With r²SCAN0, we obtain for ordered RuGe0.25Si0.75 (space group R3) ((11-20)-plane biaxial strain: +2.4%) (remark: doubtful: the step to a band edge, which was taken from another method's bands, may not hold here) a calculated bandgap energy of 1.29 eV.
Calculations on wurtzite CdSe (space group P63mc) (-1% uniaxial strain along [0001]) with PET-OMat-S+D3(BJ) (machine-learned potential) yield a lowest Γ-point phonon frequency excluding acoustic modes (imaginary reported as negative) of 30.66 cm^-1.
With DFT-LDA, we obtain for BaCaTi2O6 (space group Amm2) ((001)-plane biaxial strain: -1.5%) a CBM effective mass of 0.63 mₑ.
With BLYP, we obtain for KBiO2 (space group R-3m) (pressure: 2.5 GPa) a calculated minimum direct band gap of 1.754 eV.
With MACE-MPA-0+D3(BJ) (machine-learned potential), we obtain for Ti2N2O (space group Cmc2_1) a Hill-averaged shear modulus GH of 23.39 GPa, a Hill Young's modulus EH of 55.81 GPa, a νH of 0.193, a longitudinal wave speed cL in a polycrystal of 4.602 km s⁻¹, a transverse sound velocity vt of the polycrystalline aggregate of 2.839 km s⁻¹ and a θD^el of 370.1 K.
With r2SCAN meta-GGA, we obtain for Ga6Al2P7As (space group P3m1) a unit-cell edge length a of 3.865 Å, a c lattice constant of 25.49 Å, a density of 3.848 g/cc and a mean distance to the closest neighbouring atom of 2.370 Å.
Calculations on YIn2GaP4 (space group Pmm2) with MACE-MPA-0 (machine-learned potential) yield a V/N of 20.8 A^3/atom.
With PET-MAD-S 1.6+D3(BJ) (machine-learned potential), we obtain for a sheet of In2PBr (+2.4% biaxial strain in its plane) an elastic strain energy of 9.064 meV/atom and an average in-plane stress σ2D (+ tensile, − compressive) of 2.190 N/m.
Calculations on La2NP (space group R-3m) (+1% biaxial strain in the (0001) plane) with DFT (PBE) yield a V/N of 23.1 A^3/atom.
With DFT-LDA, we obtain for TaCoW2 (space group F-43m) (remark: not the ground state) a magnetic moment of 0.32 μ_B/atom.
With r2SCAN meta-GGA, we obtain for Pb3HfSn2S9 (space group Cmmm) a density of 5.829 g/cc, a mean distance to the closest neighbouring atom of 2.580 Å, a unit-cell edge length a of 6.971 Å, a cell length b of 22.10 Å, a c lattice constant of 4.903 Å and an average nearest-neighbor distance at the 6-coordinate Sn site of 2.536 Å.
Calculations on CoPt3Si4 (space group I4mm) with MACE-MPA-0 (machine-learned potential) yield a lowest Γ-point phonon frequency excluding acoustic modes (imaginary reported as negative) of 66.49 cm^-1.
Calculations on InGaAs2 (space group Pmn21) (on the lattice of InGaP2) with r2SCAN meta-GGA yield a CBM effective mass of 0.06 mₑ.
Calculations on L12 AgAu3 ((001)-plane biaxial strain: +1%) with BLYP yield a DOS within ~0.2 eV of EF of 0.300 states/eV per atom, an avg. Fermi velocity vF of 10.18 10⁵ m/s, an elastic strain energy of 1.005 meV/atom and an average in-plane stress (tensile positive) of 0.634 GPa.
With PET-OMat-S (machine-learned potential), we obtain for Li3VS4 (space group P-43m) a Hill-averaged shear modulus GH of 5.48 GPa, a Hill Young's modulus EH of 14.23 GPa, an elastic tensor component C11 of 29.76 GPa, an elastic tensor component C12 of 2.82 GPa, an elastic tensor component C44 of 2.69 GPa and a νH of 0.299.
With MACE-MPA-0 (machine-learned potential), we obtain for RbScNiN2 (space group P-4m2) (remark: without LO-TO splitting) a maximum zone-center phonon frequency (no LO-TO splitting) of 604 cm^-1.